Sc-Cu-Au compound Sc₂Cu₃Au (P4mm) by r2SCAN => 3d-projected local density of states at the Fermi level per eV per scandium atom 0.49, 3d-projected local density of states at the Fermi level per eV per copper atom 0.036, 5d-projected local density of states at the Fermi level per eV per gold atom 0.036
CeEuAgSi₃ (cerium europium silver silicide) (Fmmm) by r2SCAN => 5d-projected local density of states at the Fermi level per eV per cerium atom 0.71, 4f-projected local density of states at the Fermi level per eV per cerium atom 0.70, 5d-projected local density of states at the Fermi level per eV per europium atom 0.72, 4f-projected local density of states at the Fermi level per eV per europium atom 0.61, 4d-projected local density of states at the Fermi level per eV per silver atom 0.057, 3p-projected local density of states at the Fermi level per eV per silicon atom 0.19